First-principles data

Ag2BiInS4 [Pmn2_1] by r2SCAN+rVV10 → frequency of the highest phonon mode 365 1/cm, highest zone-center longitudinal optical phonon frequency 360 1/cm, average phonon frequency ⟨ω⟩ 156 1/cm, Debye temperature from the mean phonon frequency 299 K, largest gap in the phonon spectrum 18 1/cm, ZPVE 28.9 meV atom⁻¹
Sr2Cu3O4Br2 [I4/mmm], T/K = 300 by DFT (r2SCAN) → κL along a 4.7 W/m·K, phonon thermal conductivity along b 4.7 W/m·K, LTC along the c-axis 1.4 W/m·K
CaSnTeO6 [P312], electrons by r2SCAN+SOC → S at carrier concentration 1e+18 cm⁻³ and T = 300 K -386 uV/K, S at carrier concentration 1e+19 cm⁻³ and T = 300 K -198 uV/K, S at carrier concentration 1e+20 cm⁻³ and T = 300 K -61 uV/K
Sr7Sn(BO3)6 [R-3] by DFT (r2SCAN) → relative change in cell parameter a (%) for a relative volume change of 1% 0.42, percentage change in lattice constant c for a volume change of 1% 0.16